Simulation summary

We ran r²SCAN+SOC on the (1 0 0) surface plane of Mg2IrSi2 (P4/mbm, tetragonal) (t_film = 9.3 Å) and found that its DOS near EF (about ±0.2 eV) is 0.387 states/eV per atom. When GdAu2Si2 (I4/mmm, tetragonal) is calculated with PBEsol+SOC, the DOS near EF (about ±0.2 eV) is 0.416 states/eV per atom, the highest spin magnetic moment among all atomic sites is 6.698 μB and the highest atom-resolved orbital moment mL in absolute value is 0.107 μB. When the (11-20) surface plane of VMoN2 (P-6m2, hexagonal) (t_film = 8.4 Å) is calculated with r2SCAN meta-GGA, the DOS near EF (about ±0.2 eV) is 0.415 states/eV per atom. When a freestanding sheet of manganese disulfide (R-3m, rhombohedral) (1 ML) is calculated with rev-vdW-DF2, the DOS near EF (about ±0.2 eV) is 0.403 states/eV per atom, the spin polarization near EF is -29.77 % and the highest spin magnetic moment among all atomic sites is 2.708 μB. We ran r2SCAN meta-GGA on the (10-10) surface plane of WMoC (P-3m1, trigonal) (t_film = 5.3 Å) and found that its DOS near EF (about ±0.2 eV) is 0.805 states/eV per atom. We ran BEEF-vdW on a sheet of 1T-PdSe2 (P-3m1) (3 layers) and found that its DOS near EF (about ±0.2 eV) is 0.431 states/eV per atom. When the (1 0 0) surface plane of ZrNi2Si2 (P4/nmm, tetragonal) (t_film = 5.7 Å) is calculated with r2SCAN meta-GGA, the DOS near EF (about ±0.2 eV) is 0.575 states/eV per atom. When Fe2Ge (I4/mmm, tetragonal) is calculated with GGA-PBEsol, the DOS near EF (about ±0.2 eV) is 0.921 states/eV per atom, the mean Fermi velocity ⟨vF⟩ is 3.297 10⁵ m/s, the spin polarization near EF is -46.44 %, the arithmetic mean of the Voigt and Reuss shear moduli is 48.83 GPa, the E_VRH is 132.3 GPa and the c11 is 164.5 GPa.